DFT results

PBEsol ΔSCF on r²SCAN+rVV10 geometries gives a surface Ni atom (bonded to H and 5 Si, and to Si of the adsorbate; 0.1 Å above the adsorbate-free surface's top heavy atom) beside intact adsorbed SiH2(NHtBu)2 on clean NiSi(010) slab (Miller indices referred to the Pnma cell with b shortest) (adsorbate coverage of 0.44 per nm²) (remark: its lab check passed, but had no case like this; the thin slab distorts; the surface is metastable, as it has a lower form) a Ni 2p3/2 chemical shift referenced to the substrate's own Ni 2p3/2 line of -0.24 eV.